Calculated properties

crystal & symmetry & functional & average volume per atom [Å^3/atom] \\
\hline
orthorhombic Ca$_2$BrCl$_3$ & I2$_1$2$_1$2$_1$ & r2SCAN+rVV10 & 26 \\
orthorhombic KAuO & Imma & HSE06 & 31 \\
Cs2MgF4 & I4/mmm & r2SCAN & 18 \\
rhombohedral CaPb$_4$Te$_5$ & R-3m & r2SCAN+rVV10 & 34 \\
monoclinic K$_3$Zn$_2$Fe$_2$S$_6$ & C2/m & r2SCAN & 24 \\
rhombohedral KLi$_6$AsSe$_2$ & R-3m & r2SCAN & 18 \\
tetragonal AuGaTe$_2$ & I-42m & r2SCAN+rVV10 & 31 \\
triclinic KLiMn$_2$O$_5$ & P1 & r2SCAN+U & 12 \\
AgMnF3 & C2/m & r2SCAN+U & 14 \\
orthorhombic Mn$_2$OCl$_2$ & Fddd & r2SCAN+U & 18 \\
ZrBH & R-3m & PBE & 10 \\
tetragonal Mn$_2$IrGe & P4/mmm & r2SCAN & 14 \\
orthorhombic BePO$_2$F$_3$ & Ima2 & r2SCAN & 14 \\
CuFeF6 & R-3 & r2SCANh & 12 \\
Ag3NiCl8 & R-3 & r2SCAN+U & 24 \\
orthorhombic LuMgPt & Pnma & r2SCAN & 20 \\